Computed values

ordered Rh2Ga0.5Al0.5Sn (No. 47) was studied in MACE-MPA-0 (machine-learned potential), where its atomic volume equals 15.5 A^3/atom.
Ba2CuAgO8 (No. 1) was studied in r²SCAN, where its atomic volume equals 15.1 A^3/atom.
Within optB88-vdW, SrAu3Zn2 (No. 191) is found to have an atomic volume of 20.4 A^3/atom.
B2AsSb (No. 160) was studied in PET-MAD-S 1.6 (machine-learned potential), where its atomic volume equals 15.9 A^3/atom.